Simulation summary

compound & symmetry & system & theory & remark & result \\
\hline
monoclinic HfO2 & P21/c & Sn on Hf's site next to interstitial N, charge 0, spin 1/2, about C1 symmetry, nucleus: O with 1 N at 1.32 Å and 2 Hf at 2.15 to 2.48 Å, part of the defect, 1.32 Å from the atom with the most spin & DD-PBE0 on HSE06 geometries & - & isotropic ¹⁷O hyperfine constant A$_{iso}$ -33.4 MHz; electron–nuclear dipolar coupling constant T for ¹⁷O (A∥ = A$_{iso}$ + 2T) -64.5 MHz; quadrupolar coupling constant χ of oxygen-17 -9.87 MHz; Voronoi spin population of the atom 0.361 electrons \\
θ-Al$_{2}$O$_{3}$ & - & V$_{\mathrm{O}}$-Ga$_{\mathrm{Al}}$ complex, charge -1, spin 1/2, on the Al site with 4 O at a mean 1.77 Å and the O site with 3 Al at a mean 1.79 Å, about C1 symmetry, nucleus: O with 3 Al at 1.88 to 1.94 Å and 1 Ga at 1.99 Å, 4.54 Å from the atom with the most spin & DFT-HSE06 & - & isotropic ¹⁷O hyperfine constant A$_{iso}$ -66.6 MHz; electron–nuclear dipolar coupling constant T for ¹⁷O (A∥ = A$_{iso}$ + 2T) -6.48 MHz; quadrupolar coupling constant χ of oxygen-17 -0.59 MHz; electric field gradient asymmetry parameter 0.07; Voronoi spin population of the atom 0.045 electrons; net s-electron spin within the atom's projector augmented-wave sphere 0.007 electrons \\
monoclinic ZrO$_{2}$ & - & H$_{\mathrm{i}}$-Ca$_{\mathrm{Zr}}$ complex, charge 0, spin 1/2, about C1 symmetry, nucleus: O with 3 Zr at 2.11 to 2.17 Å and 1 O at 2.30 Å, 2.3 Å from the atom with the most spin & DFT-HSE06 & this charge is never the stable one & isotropic ¹⁷O hyperfine constant A$_{iso}$ -53.7 MHz; electron–nuclear dipolar coupling constant T for ¹⁷O (A∥ = A$_{iso}$ + 2T) -51.5 MHz; quadrupolar coupling constant χ of oxygen-17 -4.95 MHz; electric field gradient asymmetry parameter 0.25; Voronoi spin population of the atom 0.317 electrons; net s-electron spin within the atom's projector augmented-wave sphere 0.009 electrons \\